## α-cristobalite SiO$_{2}$(101) terminated by 4.9 non-geminal single silanol groups per nm², reaction O-VO(OiPr)2* + H2O → O-V(OH)2(OiPr)2* (addition across a double bond; following O-H* + VO(OiPr)3 → O-VO(OiPr)2* + iPrOH; the grafted V is bonded to one O of the surface), 1.63 nm² cell
transition-state theory on rev-vdW-DF2//r2SCAN+rVV10 results
remark: not checked against measurements; a higher saddle may lie on the way
log10 of the rate of crossing the barrier in s⁻¹ (from the gas at 1 Torr, per free site, 100 °C): -3.1
log10 of the rate of crossing the barrier in s⁻¹ (from the gas at 1 Torr, per free site, 200 °C): -2.2
log10 of the rate of crossing the barrier in s⁻¹ (from the gas at 1 Torr, per free site, 300 °C): -1.7
log10 of the rate of crossing the barrier in s⁻¹ (from the gas at 1 Torr, per free site, 400 °C): -1.3
log10 of the rate constant of crossing the barrier in s⁻¹ (from the adsorbed state, 100 °C): -0.6
log10 of the rate constant of crossing the barrier in s⁻¹ (from the adsorbed state, 200 °C): 1.9